Computed values

When Rh diffusing by the vacancy mechanism in orthorhombic molybdenum mononitride (space group Pnma, no. 62) (on the Mo site, paired with a V_Mo, axes b < c < a, rich limits from the pure elements or spontaneous vacancy formation, competing phases ignored) is calculated with optB86b-vdW on r2SCAN geometries (remark: the same calculation in r2SCAN missed its lab check; the perfect host can distort, which makes this less sure; diffusion in real samples may be far faster), the activation energy of diffusion with equilibrium vacancies (Mo-rich) is 3.64 eV and the activation energy of diffusion with equilibrium vacancies (N-rich) is 2.57 eV.
When Rh migration by the vacancy mechanism in HfB2 (space group P6/mmm) (on Hf's site, paired with a vacancy of Hf, rich limits set by the pure elements or spontaneous vacancies, ignoring other compounds) is calculated with RPBE on r2SCAN geometries (remark: the same calculation in r2SCAN missed its lab check; may not be converged with the cell's size; diffusion in real samples may be far faster), the activation energy of diffusion with equilibrium vacancies (Hf-rich) is 8.63 eV and the activation energy of diffusion with equilibrium vacancies (B-rich) is 5.70 eV.
When Li diffusing by the vacancy mechanism in cubic ruthenium monosilicide (space group Pm-3m, no. 221) (Si sublattice, paired with V_Si, rich limits at the elemental references or the onset of spontaneous vacancy formation, other compounds not considered) is calculated with optB86b-vdW on r2SCAN geometries (remark: the same calculation in r2SCAN missed its lab check; may not be converged with the cell's size; diffusion in real samples may be far faster), the activation energy of diffusion with equilibrium vacancies (Ru-rich) is 2.49 eV and the activation energy of diffusion with equilibrium vacancies (Si-rich) is 3.09 eV.
When Nb migration by the vacancy mechanism in Ni2Si (space group Pnma) (on Ni's site, paired with a vacancy of Ni, axes b < a < c, rich limits set by the pure elements or spontaneous vacancies, ignoring other compounds) is calculated with r²SCAN (remark: this method missed its lab check; diffusion in real samples may be far faster), the activation energy of diffusion with equilibrium vacancies (Ni-rich) is 2.72 eV and the activation energy of diffusion with equilibrium vacancies (Si-rich) is 1.93 eV.
When Pt diffusing by the vacancy mechanism in cubic hafnium carbide (space group Fm-3m, no. 225) (C sublattice, paired with V_C, rich limits at the elemental references or the onset of spontaneous vacancy formation, other compounds not considered) is calculated with RPBE on r2SCAN geometries (remark: the same calculation in r2SCAN missed its lab check; diffusion in real samples may be far faster), the activation energy of diffusion with equilibrium vacancies (Hf-rich) is 3.47 eV and the activation energy of diffusion with equilibrium vacancies (C-rich) is 4.59 eV.
We ran r²SCAN on Au diffusing by the vacancy mechanism in hexagonal tantalum nitride (space group P-6m2, no. 187) (N sublattice, paired with V_N, rich limits at the elemental references or the onset of spontaneous vacancy formation, other compounds not considered) (remark: this method missed its lab check; may not be converged with the cell's size; diffusion in real samples may be far faster) and found that its activation energy of diffusion with equilibrium vacancies (Ta-rich) is 5.75 eV and its activation energy of diffusion with equilibrium vacancies (N-rich) is 8.40 eV.
When W migration by the vacancy mechanism in Ni2Al3 (space group P-3m1) (on Al's site, paired with a vacancy of Al, rich limits set by the pure elements or spontaneous vacancies, ignoring other compounds) is calculated with optB86b-vdW on r2SCAN geometries (remark: the same calculation in r2SCAN missed its lab check; diffusion in real samples may be far faster), the activation energy of diffusion with equilibrium vacancies (Ni-rich) is 2.78 eV and the activation energy of diffusion with equilibrium vacancies (Al-rich) is 3.81 eV.
We ran PBEsol on r2SCAN geometries on Re diffusing by the vacancy mechanism in orthorhombic titanium monosilicide (space group Pnma, no. 62) (on the Ti site, paired with a V_Ti, axes b < c < a, rich limits from the pure elements or spontaneous vacancy formation, competing phases ignored) (remark: the same calculation in r2SCAN missed its lab check; diffusion in real samples may be far faster) and found that its activation energy of diffusion with equilibrium vacancies (Ti-rich) is 6.64 eV and its activation energy of diffusion with equilibrium vacancies (Si-rich) is 4.93 eV.
When Li migration by the vacancy mechanism in MoC (space group P-6m2) (on Mo's site, paired with a vacancy of Mo, rich limits set by the pure elements or spontaneous vacancies, ignoring other compounds) is calculated with r²SCAN (remark: this method missed its lab check; diffusion in real samples may be far faster), the activation energy of diffusion with equilibrium vacancies (Mo-rich) is 7.92 eV and the activation energy of diffusion with equilibrium vacancies (C-rich) is 7.50 eV.
We ran PBEsol on r2SCAN geometries on Sn diffusing by the vacancy mechanism in hexagonal vanadium nitride (space group P-6m2, no. 187) (N sublattice, paired with V_N, rich limits at the elemental references or the onset of spontaneous vacancy formation, other compounds not considered) (remark: the same calculation in r2SCAN missed its lab check; a structure wasn't relaxed in its final electronic state; an upper bound; diffusion in real samples may be far faster) and found that its activation energy of diffusion with equilibrium vacancies (V-rich) is 4.07 eV and its activation energy of diffusion with equilibrium vacancies (N-rich) is 6.83 eV.
We ran RPBE on r2SCAN geometries on Cd migration by the vacancy mechanism in Zr (space group P63/mmc) (on Zr's site, paired with a vacancy of Zr) (remark: the same calculation in r2SCAN missed its lab check on differences between solutes) and found that its activation energy of diffusion with equilibrium vacancies is 2.73 eV and its activation energy of diffusion at a fixed vacancy concentration is 0.67 eV.
We ran RPBE on r2SCAN geometries on Pt diffusing by the vacancy mechanism in hexagonal hafnium (space group P63/mmc, no. 194) (on the Hf sublattice, in a pair with one Hf vacancy) (remark: the same calculation in r2SCAN missed its lab check on differences between solutes) and found that its activation energy of diffusion with equilibrium vacancies is 2.84 eV and its activation energy of diffusion at a fixed vacancy concentration is 0.60 eV.